Computed values

Ta7WN8 (P-3m1) by PBEsol → enthalpy of formation -1.04 eV atom⁻¹
CuMg2AlS4 (I-4) by PET-OMAD-S (machine-learned potential) → enthalpy of formation -1.12 eV atom⁻¹